Computed values

Formula, Functional, Remark, Result
a single S adatom on graphene, r2SCAN+rVV10, -, distance to the nearest C atom (at the easiest hop's saddle) 1.94 Å; height above the clean surface's outermost atom (at the easiest hop's saddle) 2.28 Å; Bader charge (at the easiest hop's saddle) -0.33 e; magnitude of its Hirshfeld spin moment (at the easiest hop's saddle) 0.00 μB
isolated Ru_ad on Co(0001) with a 1/4 ML C adlayer, RPBE, "the adatom is metastable, as it's lower once it enters or rearranges the surface; the added element's arrangement is assumed", distance to the nearest C atom (at its lowest site) 1.87 Å; height above the clean surface's outermost atom (at its lowest site) 1.12 Å; Bader charge (at its lowest site) 0.43 e; magnitude of its Hirshfeld spin moment (at its lowest site) 0.36 μB